With PBEsol ΔSCF on r²SCAN geometries, we obtain for a tin substitutional on gallium complexed with a boron substitutional on gallium (SnGa–BGa) in wurtzite gallium nitride (P63mc, hexagonal) (charge +1, atom: B with 4 N at 1.63 to 1.69 Å, part of the defect) (remark: such values missed their lab check, which had only other elements) a core-level B 1s binding-energy shift (relative to B on Ga's site at charge 0) of 0.44 eV.